Computed values

alpha-MgPd3 (I4/mmm), interstitial H / r²SCAN / binding energy of a single interstitial H atom 0.42 eV / relaxation volume of one H interstitial 2.2 Å^3 / M_tot(host cell + one H atom) − M_tot(host cell) 0.00 Bohr magnetons
calcium magnesium metasilicate (P1) / r²SCAN / density ρ 3.02 g/cm3 / atomisation energy per atom 6.16 eV atom⁻¹ [measured: CaMgSi2O6 (diopside, C2/c): density = 3.31 g/cm³]
antiperovskite rubidium auride oxide / r2SCAN+rVV10 / magnetization M 0.0 Bohr magnetons per atom
4H-SiC, doped with 10^18.1 cm⁻³ Al, grown at 1350 °C with anion share 1 / our DFT code (r2SCAN) (remark: an upper limit) / log10 of the compensating charge density in e/cm³ 12
Cl7 Pb2 Tl1 (P2_1/m) / r2SCAN+rVV10 / density ρ 5.21 g/cm3 / energy relative to the most stable decomposition products 40 meV per atom / atomisation energy per atom 2.99 eV atom⁻¹
half-Heusler YNiSb, face: (1 0 0) / r²SCAN / minimum surface energy among terminations of the (100) plane 0.73 J/m^2
alpha-Al2O3 (R-3c) / PBE0 / electronic band gap at the PBE0 level 8.91 eV [measured: band gap = 8.8 eV (α (sapphire))]
B4 Mo1 Ti1 (Immm), H_i / r²SCAN / binding energy of a single interstitial H atom -2.11 eV / relaxation volume of one H interstitial 2.7 Å^3 / M_tot(host cell + one H atom) − M_tot(host cell) 0.00 Bohr magnetons
F2 S2 Zn3 (I-4m2) / HSE06 / calculated E_g^dir 3.69 eV
Li–O in 10 nm of Ga18In18N36 / VASP (HSE06 on PBE+U geometries) / E_t − E_v 0.7201 eV / E_b (electron capture) 0.0474 eV / common logarithm of the Shockley–Read–Hall recombination lifetime -9.04 s
Li2Ca3Rh7 (R-3m), (0001) surface / r²SCAN / specific surface energy 1.1 J/m^2
Ba2GdNbO6 (I4/m) / r²SCAN (remark: the magnetic order is undecided) / magnetization M 0.7 Bohr magnetons per atom
Na8 O10 P2 (C2/m) / r²SCAN / V/N 13 Å³ per atom
2H-BP drift region with a thickness of 20 µm and a doping level of 2 × 10¹⁵ cm⁻³ / Quantum ESPRESSO (PBE) (remark: an upper limit) / tunneling current density at breakdown (log10) -20 A/cm²
Ce-doped {Ca11Y1}[Al7Mg1](Si12)O48 / PBEsol / lattice parameter a of the host crystal 11.868 Å
potassium iodide (P6_3/mmc) / r²SCAN / r2SCAN electronic dielectric constant 2.77 [measured: KI (rock-salt, Fm-3m): electronic permittivity = 2.69 (square of optical refractive index)]